A (11-20) slab of PtIr [R-3m] (film 9.6 angstroms in thickness) was studied in PBEsol, where its average nearest-neighbour interatomic distance equals 2.646 Å, its z_max − z_min of the slab's atomic positions equals 8.151 Å and its minimum atomic pair distance r_min equals 2.591 Å.
Within PBE, a (0001) slab of hexagonal diamond Si [P6_3/mmc] (H-terminated 15.9 Å slab) is found to have a conduction band minimum below the vacuum level of 3.9 eV.